When the reaction O-H* + HBpin → O-B(pin)* + H2 (HBpin = pinacolborane) on methylated amorphous SiO<sub>2</sub> as a model for SiOCH, with 2.8 Si–CH<sub>3</sub> nm⁻² and 1.4 OH nm⁻² (1.45 nm² surface unit cell, gas-phase pressure of 10 Pa) is calculated with transition-state theory on r2SCAN+rVV10 (remark: this method missed its lab check on sticking probabilities; one patch of a glass that a learned potential made; the slab may have a lower form), the log10(r<sub>net</sub> / s⁻¹) per site at 150 °C, competing reactions neglected is -11.1, the log10(r<sub>net</sub> / s⁻¹) per site at 250 °C, competing reactions neglected is -9.2, the log10(r<sub>net</sub> / s⁻¹) per site at 350 °C, competing reactions neglected is -7.8 and the log10(r<sub>net</sub> / s⁻¹) per site at 450 °C, competing reactions neglected is -6.8.